Calculated properties

Task: estimate the r2SCAN molecular dynamics result for one impact of a neutral 25 eV Ar atom on NH₂- and NH-terminated a-Si₃N₄ (rearranged structure) (incident along the normal, aimed at a point 0.1 Å from the middle of the widest gap between the top atoms, on a line that passes 1.87 Å from H 2.1 Å below the top and 0.54 Å from N 3.1 Å below the top, slab at 0 K, depths below the host's highest atom, negative above it) (remark: the total energy wasn't well conserved; one trajectory, not a mean; a learned potential made the glass).
Answer: projectile kinetic energy E_k at time 40.5 fs 3.54 eV, projectile kinetic energy E_k at time 56.4 fs 2.53 eV, projectile kinetic energy E_k at time 134.4 fs 3.46 eV, projectile kinetic energy E_k at time 194.3 fs 3.52 eV, projectile kinetic energy E_k at time 239.2 fs 3.46 eV and projectile kinetic energy E_k at time 298.7 fs 3.65 eV